{"compound": "Pt3SeS5", "system": "2D sheet", "method": "GGA-PBE", "remark": "doubtful: the cell and its end members may not have kept one structure", "energy of mixing from PtSe2 and PtS2 as such sheets [meV/atom]": 4.059}